PBEsol run on GaNTi₂ in No. 160 finished: ⟨ρλ⟩ (orientational average) = 15.06 10⁻¹⁶ Ω m², bulk resistivity × MFP, basal plane = 13.41 10⁻¹⁶ Ω m², ρλ along the c-axis = 19.98 10⁻¹⁶ Ω m², Hill-averaged Poisson ratio = 0.218, polycrystalline longitudinal elastic wave velocity v_l = 7.455 km/s, S-wave velocity of the polycrystalline material = 4.475 km/s
HSE12s run on BiGaInN in No. 156 finished: bulk modulus K = 37 GPa
r2SCAN run on SrGa2Ge2 in P-3m1 finished: mass density = 5.331 g/cm3, mean NN distance = 2.669 Å, cell length a = 4.235 Å, c-axis length = 7.468 Å, mean bond length between the Ga site and its 4 nearest neighbours = 2.578 Å
SevenNet-0+D3(BJ) (machine-learned potential) run on BiClSe in No. 11 finished: average volume per atom = 29.0 Å³/atom